[RPBE] zinc germanium nitride(0 1 0) slab [No. 14], 15.9 Å film (remark: doubtful: it includes the strain energy of another functional's geometry): γ_surf = 1.23 J m⁻²
[MACE-MPA-0+D3(BJ) (machine-learned potential)] Sc3GaAl2N6 [No. 1], Hg_Al defect (site 1 of 2), 1 in 4: substitutional energy = 5.70 eV
[DFT-LDA] Co2Ni2GeSi3 [No. 6] (remark: doubtful: the cell and its end members may not have kept one structure): ΔE_mix vs. Pm Ni4GeSi3 and Pm Co4GeSi3 = -17.07 meV atom⁻¹
[DFT (PBEsol)] alpha-molybdenum digermanide: enthalpy of formation = -0.24 eV/atom
[DFT (PBE)] Si6Sn5Ge [No. 157] (remark: doubtful: the gap is so narrow that the bands may be crossed or inverted): calculated energy gap = 0.14 eV
[DFT (PBEsol)] SnSiGe2 [No. 156], Bi_Sn defect, 1 in 9: unit-cell edge length a = 4.130 Å, c-axis length = 6.810 Å, ⟨d⟩ from the doped site to its 4 NNs = 2.688 Å, volume change per atom = 0.885 %
[DFT (PBE)] NaCu4Sb2(11-20) slab [No. 166], 6.4 Å film: work function φ = 3.90 eV
[PBE+D3(BJ)] spinel CdIn2O4 [Fd-3m], neutral Cd vacancy, 28-atom cell, from the pure elements: defect formation energy = 5.84 eV